DFT results

Crystal	System	Theory	Result
gaseous PbH⁻	triplet, anion of: lead monohydride	ωB97X-D3(BJ)	Pb-H distance 1.878 Å
gaseous PbH3	name: lead trihydride	ωB97X-D3(BJ)	Pb-H distance (center to ligand) 1.768 Å; H-Pb-H angle 109 degrees